Computed values

Magnéli phase V4O7 | r²SCANh | E_f: -2.8 eV/atom [experiment: formation enthalpy = -631 kcal/mol (298 K)]
half-Heusler AuLiSb | DFT (r2SCAN) | E_f: -0.3 eV/atom
intermetallic Ca2Pd3Bi4 (I4/mmm) | DFT-PBEsol | E_f: -0.6 eV/atom
niobium molybdenum selenide (NbMoSe4) (P-6m2) | rev-vdW-DF2 | E_f: -0.8 eV/atom
ErHPo (P-6m2) | DFT (r2SCAN) | E_f: -1.1 eV/atom
niobium boride (Nb3B4) (Immm) | DFT (r2SCAN) | E_f: -0.8 eV/atom
lithium cobalt fluoride (Li2CoF4) (Imma) | r²SCAN+U | E_f: -2.8 eV/atom
lanthanum yttrium titanium oxide (La3YTi4O14) (R-3m) | DFT (r2SCAN) | E_f: -3.6 eV/atom
intermetallic KBa12Ag5 (Immm) | DFT (r2SCAN) | E_f: -0.1 eV/atom
barium strontium rhenium oxide (Ba3SrRe2O9) (P-3m1) | DFT (r2SCAN) | E_f: -2.6 eV/atom
In2Ba4Te2S5 (P4/mbm) | r²SCAN+rVV10 | E_f: -1.8 eV/atom
Sr2MnGaO5 (Ima2) | DFT (r2SCAN) | E_f: -2.6 eV/atom
hafnium titanium oxide (HfTi3O8) (P-1) | DFT (r2SCAN) | E_f: -3.4 eV/atom
intermetallic Li3Mg2Sn3 (Immm) | r²SCAN+rVV10 | E_f: -0.3 eV/atom
intermetallic ErCoRu (Imma) | DFT (r2SCAN) | E_f: -0.3 eV/atom
NiTiF6 (R-3) | r²SCAN+U | E_f: -3.1 eV/atom
praseodymium neodymium silicide (Pr2NdSi4) (Immm) | rev-vdW-DF2 | E_f: -0.7 eV/atom
intermetallic Co4Ni3 (R3) | r²SCAN+rVV10 | E_f: 0.0 eV/atom
Zr2SiAs3 (P-4m2) | DFT (r2SCAN) | E_f: -0.9 eV/atom
wurtzite LiBr | r²SCAN+rVV10 | E_f: -1.7 eV/atom [experiment: LiBr (NaCl type, Fm-3m): formation enthalpy = -83.9 kcal/mol (298 K)]
Ga3SiCN3 (Pmn21) | DFT (r2SCAN) | E_f: -0.6 eV/atom
γ-Nb4N3 | DFT-PBEsol | E_f: -1.2 eV/atom
AgIrF7 (Pnma) | r²SCAN0 | E_f: -1.6 eV/atom
antiperovskite InNd3C | r²SCAN+rVV10 | E_f: -0.5 eV/atom
HfSiS (P4/nmm) | DFT (r2SCAN) | E_f: -1.3 eV/atom
ZrP2O6F2 (P-3m1) | HSE06+D3 | E_f: -2.9 eV/atom
intermetallic Sr5Ni2Bi (I4/mcm) | DFT (r2SCAN) | E_f: -0.3 eV/atom
Pb2HfZrO6 (Cm) | DFT (r2SCAN) | E_f: -2.7 eV/atom
ZrHSe (Cm) | r²SCAN+rVV10 | E_f: -1.2 eV/atom
Sc3ZnO (Pm-3m) | DFT (r2SCAN) | E_f: -1.5 eV/atom
ytterbium fluoride (YbF2) (P42/mnm), without spin polarization | DFT (r2SCAN) | E_f: -3.9 eV/atom [experiment: YbF2 (Fm-3m): formation enthalpy = -1184 kJ/mol (298 K)]
spinel CdLu2Se4 | r²SCAN+rVV10 | E_f: -1.7 eV/atom